Simulation summary

CuMn (space group Pmmm), 1/1 superlattice | PBEsol | average distance between Cu and its 11 nearest neighbours 2.527 Å